Compound & Space group & Case & Method & Remark & Result \\
\hline
RhCu7 & Fm-3m & - & GFN1-xTB (tight binding) & - & bulk modulus 87 GPa \\
Cr$_5$Al & C2/m & - & r²SCAN & - & density of electronic states g(E) within roughly 0.2 eV on either side of the Fermi level 0.623 states/eV per atom; G$_H$ 123.1 GPa; VRH Young's modulus 314.8 GPa; ν$_{VRH}$ 0.278; longitudinal sound speed in the polycrystalline material 7.710 km s⁻¹; isotropic aggregate V$_S$ 4.272 km s⁻¹ \\
ZrTa$_2$Mo$_2$C$_5$ & C2/m & - & r²SCAN & - & lattice constant a 10.52 Å; b-axis length 3.157 Å; c-axis lattice parameter 7.858 Å; density ρ 10.33 g/cm^3; ⟨d$_{NN}$⟩ 2.154 Å; conventional-cell β 119.7 deg \\
Pd5Zn3 & Cmmm & +1.5% biaxial strain in the (010) plane & OFR2 & - & density of electronic states g(E) within roughly 0.2 eV on either side of the Fermi level 0.369 states/eV per atom \\
Nb$_8$Cu & I4/mmm & - & GGA-PBEsol & - & average volume per atom 16.9 Å^3/atom \\
Mo4Cr & I4/m & - & AM05+SOC & - & density of electronic states g(E) within roughly 0.2 eV on either side of the Fermi level 0.694 states/eV per atom \\
Ba$_2$BiTaO$_6$ & C2/m & under biaxial strain of +1.5% in the (010) plane & HSE06 & doubtful & harmonic average of the effective mass of holes over crystal directions 0.404 m_0 \\
Ca$_2$Hf$_2$ZrO$_8$ & C2/m & - & GGA-PBEsol & - & average volume per atom 13.9 Å^3/atom \\